Computed values

1. Pd1 Si64 [P-43m, No. 215], Zn interstitial (Zn_i): r²SCAN, against HSE06's band edges defect's donor level, below the conduction-band bottom 0.55 eV, defect's deepest level, from the nearer band edge 0.55 eV
2. cristobalite-like GeSe2 [I-42d, No. 122], C interstitial (C_i): r²SCAN+rVV10, against HSE06's band edges defect's donor level, below the conduction-band bottom 1.95 eV, defect's acceptor level, above the valence-band top 1.83 eV, defect's deepest level, from the nearer band edge 0.54 eV